Calculated properties

rock-salt ZnO in Fm-3m, uniaxial [001] strain of -0.75% by HSE06 hybrid DFT → theoretical VBM–CBM gap 2.6 eV; vs lab value: unstrained ZnO (phase not stated): band gap = 3.37 eV (intrinsic ZnO)
MgPtCuGa in F-43m by LDA (VWN) → theoretical VBM–CBM gap 0.0 eV